DFT results

At the r2SCAN level, the 96 O atoms in a-InGaZnO₄ at a low density of 5.24 g/cm³ (pristine structure from quench run 2) (remark: such values missed their lab check; a learned potential made the glass) shows a mean size of the quadrupole coupling C_Q of ¹⁷O (over all) of 3.85 MHz, a mean size of the quadrupole coupling C_Q of ¹⁷O (over the 55 bonded to 3 metals) of 4.68 MHz and a mean size of the quadrupole coupling C_Q of ¹⁷O (over the 41 bonded to 4 metals) of 2.74 MHz.